Simulation summary

With DD-PBE0 on HSE06 geometries, we obtain for the (In(Hf) + Nb(Hf)) complex in monoclinic hafnium(IV) oxide (charge -1, spin 1/2, about C1 symmetry) a total hafnium spin population of 0.03 electrons, a total indium spin population of 0.00 electrons, a total niobium spin population of 0.77 electrons and a total oxygen spin population of 0.19 electrons.